| Crystal | Space group | System | Method | Remark | Total spin magnetic moment of the cell [μ_B] | Maximum site-projected spin moment [μ_B] |
|---|---|---|---|---|---|---|
| SnCs2Cl2I2 | I4/mmm | neutral chlorine vacancy, cell size N_atoms = 35 | PBEsol | doubtful | 0.498 | 0.070 |